Calculated properties

Q: What does transition-state theory on r2SCAN+rVV10 give for the reaction Na-O + NH3 → Na-NH2 + H-O of one molecule with one Na-O bond in Na₂Si₂O₅ in the amorphous state (for cleavage of one typical Na–O bond of length 2.24 Å, Na center bound to 5 O, departing O bound to 1 Si and 3 Na, angles at O of 86°, 116° and 120° to the bond) (remark: not checked against measurements; a learned potential made the glass; other bonds change too; may be several orders of magnitude too high; the search is unsure in glasses with a metal; the attacked bond doesn't fully break; includes a lasting rearrangement of the glass; a higher saddle may lie on the way; no tunnelling or back reaction)?
A: The log10(r/s⁻¹) for the per-bond rate r at 25 °C and an equilibrium gas pressure of 1 bar is -23.5.

Q: What does PBEsol ΔSCF on r2SCAN+rVV10 geometries give for an N atom (in a molecule with no bond to the surface; bonded to H and 2 Si; accepting an H bond from O, donating an H bond to O) of intact adsorbed SiMe3(NHSiMe3) on Si(100)-(2×1), with one OH and one H on each dimer, and every OH on the same side of the row (coverage 0.85 per nm²) (remark: its lab check passed, but had no case like this; the surface is metastable, as it has a lower form)?
A: The E_B(N 1s) (adsorbate-free surface E_vac = 0, calibrated to one experimental line) is 402.43 eV.

Task: estimate the rev-vdW-DF2 result for solid Cd(C17H29)2 (C17H29 has SMILES CC(C)(C)c1cc(C(C)(C)C)[c-](C(C)(C)C)c1) (molecular crystal, space group P21/c, 2 formula units per primitive cell).
Answer: ρ_calc 1.224 g/cm³ and cell edge length parallel to the unique axis 11.432 Å

Task: estimate the r2SCAN molecular dynamics result for the recoil ejection of Ti from the surface of TiN(100) partially O-substituted on the N sublattice at 2.8 per nm², initially bare (kick along the outward normal to Ti, 3 Ti-N and 2 Ti-O bonds to the surface, 0.22 Å below the highest atom, 0.71 nm² cell at 0 K, one trajectory at 8.224 eV recoil).
Answer: outward normal displacement of Ti at t = 108.16 fs 3.54 Å, outward normal displacement of Ti at t = 136.23 fs 4.03 Å and outward normal displacement of Ti at t = 167.1 fs 4.52 Å